Computed values

Formula, Case, Functional, Remark, Reaction energy without zero-point or thermal corrections [eV], "Free energy change of the reaction at 200 °C, 1 bar of each gas [eV]", "Free energy change of the reaction at 300 °C, 1 bar of each gas [eV]", "Free energy change of the reaction at 400 °C, 1 bar of each gas [eV]"
reaction MoO2(acac)2(g) + 3 H2O(g) → Mo(s) + 7/2 C2H4(g) + 3 HCHO(g) + 3 O2(g), acac: acetylacetonate, RPBE//rev-vdW-DF2, "this method missed its lab check, putting depositions too far uphill", 17.50, 12.68, 11.81, 10.95
reaction Ir(C2H4)2Cp(g) + 5/2 CH3OH(g) → Ir(s) + 9/2 C2H4(g) + 5/2 HCHO(g), -, r2SCAN+rVV10//rev-vdW-DF2, "this method missed its lab check, putting depositions too far uphill", 3.16, 0.05, -0.50, -1.05
the reaction 2 Ni(tmeda)Cl2(g) + 7 Al(C2H5)3(g) → Ni2Al3(s) + 4 Al(C2H5)2Cl(g) + 2 tmeda(g) + 13 C2H4(g) + 13/2 H2(g), tmeda: tetramethylethylenediamine, RPBE//rev-vdW-DF2, "this method missed its lab check, putting depositions too far uphill", 3.03, -9.48, -11.66, -13.84
reaction Cu(hfac)2(g) + 2 AlH3(N(CH3)3)(g) → Cu(s) + 2 AlH2(hfac)(g) + 2 N(CH3)3(g) + H2(g), hfac: hexafluoroacetylacetonate, rev-vdW-DF2, "this method missed its lab check, putting depositions too far uphill", -2.94, -4.45, -4.73, -5.02
reaction Pt(CH2CHCH2)2(g) → Pt(s) + 2 CH2CCH2(g) + H2(g), -, rev-vdW-DF2, "this method missed its lab check, putting depositions too far uphill", 1.82, 0.00, -0.31, -0.62
reaction Ni(CH2CHCH2)Cp(g) + 8 NH3(g) → Ni(s) + 8 HCN(g) + 13 H2(g), -, optB88-vdW//rev-vdW-DF2, "this method missed its lab check, putting depositions too far uphill", 14.98, 4.46, 2.88, 1.27
the reaction WO2Cl2(g) + 1/2 CH3OH(g) → W(s) + 1/2 CO(g) + O2(g) + 2 HCl(g), -, rev-vdW-DF2, "this method missed its lab check, putting depositions too far uphill", 6.42, 4.96, 4.70, 4.45
reaction 5 Ti(N(CH3)2)4(g) + 3 SiH3N(CH3)2(g) → Ti5Si3(s) + 23 CH3NCH2(g) + 16 H2(g), -, RPBE//rev-vdW-DF2, "this method missed its lab check, putting depositions too far uphill", 25.26, 0.88, -3.36, -7.62
reaction Co(acac)2(g) + 2 SiH3N(CH3)2(g) → CoSi2(s) + 6/5 CH2CCCCH2(g) + 2 CH3NCH2(g) + 4 CO(g) + 43/5 H2(g), acac: acetylacetonate, r2SCAN+rVV10//rev-vdW-DF2, "this method missed its lab check, putting depositions too far uphill", 13.71, 3.43, 1.67, -0.11
the reaction Ru(PhEt)(chd)(g) + O3(g) → Ru(s) + PhEt(g) + C6H6(g) + O2(g) + H2O(g), "PhEt: ethylbenzene, chd: 1,3-cyclohexadiene", RPBE//rev-vdW-DF2, "this method missed its lab check, putting depositions too far uphill", -5.23, -6.82, -7.15, -7.47
reaction 3 HfI4(g) + 4 (CH3)2NNH2(g) → Hf3N4(s) + 4 CH3NCH2(g) + 12 HI(g), -, rev-vdW-DF2, "this method missed its lab check, putting depositions too far uphill", 5.12, -2.48, -3.66, -4.85
reaction MoH2Cp2(g) + 3 SiH3Cl(g) → MoSi2(s) + cyclo[CH(SiCl3)CHCHCHCH](g) + CpH(g) + 5 H2(g), -, r2SCAN+rVV10//rev-vdW-DF2, "this method missed its lab check, putting depositions too far uphill", -1.80, -3.42, -3.74, -4.05
reaction 2 Ni(iPr-dad)2(g) + 1/2 Si2Cl6(g) → Ni2Si(s) + 4 CH3CN(g) + 6 C2H4(g) + 4 C2H2(g) + 4 HCN(g) + 13/2 H2(g) + 3 HCl(g), "iPr-dad: 1,4-diisopropyl-1,4-diazabutadiene", RPBE//rev-vdW-DF2, "this method missed its lab check, putting depositions too far uphill", 20.91, -1.08, -4.98, -8.88
reaction 1/2 [ScI3]2(g) + 6 SiH2I2(g) → ScSi(s) + 5 SiHI3(g) + 7/2 H2(g), -, rev-vdW-DF2, "this method missed its lab check, putting depositions too far uphill", 0.95, 0.10, -0.05, -0.22
reaction 7/2 [Al(N(CH3)2)3]2(g) + ZrF4(g) → ZrAl3(s) + 4 AlF(g) + 21 CH3NCH2(g) + 21/2 H2(g), -, RPBE//rev-vdW-DF2, "this method missed its lab check, putting depositions too far uphill", 32.27, 5.01, 0.19, -4.65
reaction RuCp2(g) + 17/7 Al(CH3)3(g) → RuAl(s) + 10/7 Al(CH3)2Cp(g) + CpH(g) + 1/2 H2(g) + 16/7 CH4(g), -, RPBE//rev-vdW-DF2, "this method missed its lab check, putting depositions too far uphill", -1.69, -2.47, -2.63, -2.78
reaction 28/5 CuAl(s) + [CuCl]4(g) → 16/15 Cu9Al4(s) + 2/3 [AlCl3]2(g), -, rev-vdW-DF2, "this method missed its lab check, putting depositions too far uphill", -5.83, -5.38, -5.30, -5.21
overall reaction Rh(CH2CHCH2)3(g) + (3/4) (CH3)3CNH2(g) → Rh(s) + (45/16) CH3C(CH2)CH3(g) + (3/4) HCN(g), -, RPBE//rev-vdW-DF2, "this method missed its lab check, putting depositions too far uphill", -1.25, -2.93, -3.25, -3.57
reaction 59/6 NiAl(s) + Ni(dmap)2(g) → 13/6 Ni5Al3(s) + 2/3 Al2O3(s) + 2 AlN(s) + 4 C(s) + 6 CH4(g), dmap: 1-dimethylamino-2-propoxide, RPBE//rev-vdW-DF2, "this method missed its lab check, putting depositions too far uphill", -12.12, -15.58, -16.19, -16.78
the reaction 2 Co(iPr-amd)2(g) + SiCl4(g) → Co2Si(s) + 4 CH3CH(CH3)NC(CH3)NC(CH3)CH3(g) + 4 HCl(g), "iPr-amd: N,N'-diisopropylacetamidinate", optB88-vdW//rev-vdW-DF2, "this method missed its lab check, putting depositions too far uphill", 3.29, -1.47, -2.33, -3.19
reaction Ni(CH2CHCH2)2(g) + 14/15 Si3H8(g) → NiSi2(s) + 4/5 SiH3CH2CHCH2(g) + 9/5 C2H4(g) + 29/15 H2(g), -, RPBE//rev-vdW-DF2, "this method missed its lab check, putting depositions too far uphill", -1.84, -3.31, -3.61, -3.91
reaction 3 Cu(s) + Al(CH3)3(g) → Cu3Al(s) + 3/4 C(s) + 9/4 CH4(g), -, r2SCAN+rVV10//rev-vdW-DF2, "this method missed its lab check, putting depositions too far uphill", -2.12, -2.47, -2.55, -2.61
reaction Co(tmeda)Cl2(g) → Co(s) + CH3N(CH3)CHCHN(CH3)CH3(g) + Cl2(g) + H2(g), tmeda: tetramethylethylenediamine, optB88-vdW//rev-vdW-DF2, "this method missed its lab check, putting depositions too far uphill", 3.60, 1.97, 1.70, 1.42
reaction TiF4(g) + 11/4 Si3H8(g) → TiSi2(s) + 1/2 SiF2(g) + 3 SiH3F(g) + H2(g) + 11/4 SiH4(g), -, RPBE//rev-vdW-DF2, "this method missed its lab check, putting depositions too far uphill", 0.19, -1.51, -1.83, -2.14